HSE06-D3(BJ)//r²SCAN+rVV10 predicts that MoO2Cl2 adsorbed on a full inhibitor layer of methanesulfonic acid (bound by MeSO3H + OH* → CH3SO3* + H2O; 3.4 per nm²), less one molecule per cell, on amorphous SiO2 with 4.1 OH/nm² (1.45 nm² cell) (remark: not checked against measurements; one patch of a glass that a learned potential made; the slab has a lower form) has an energy of molecular adsorption, with negative values meaning bound of -0.83 eV.
rev-vdW-DF2//r²SCAN+rVV10 predicts that (cyclopentadienyl)tris(dimethylamido)hafnium adsorbed on a full inhibitor layer of benzenethiol (bound by PhSH → C6H5* + S* + ½ H2; 1.9 per nm²) on bare Ru(0001) (1.57 nm² cell) (remark: not checked against measurements) has an energy of molecular adsorption, with negative values meaning bound of -0.80 eV.
optB88-vdW//r²SCAN+rVV10 predicts that MoO2Cl2 adsorbed on a full inhibitor layer of trichloro(propyl)silane (bound by Si(nPr)Cl3 + H* → SiC3H7Cl2* + HCl; 2.6 per nm²) on amorphous Si3N4 with 4.3 NH2 and 4.3 NH per nm² (1.16 nm² cell) (remark: not checked against measurements; one patch of a glass that a learned potential made; the slab has a lower form) has an energy of molecular adsorption, with negative values meaning bound of -0.67 eV.